With PBEsol, we obtain for V substituting for Cr (site 3 of 3) in Cr5MnRh6 [Cmmm] (1 in 15) (remark: not the ground state; doubtful) a substitution energy of -0.80 eV.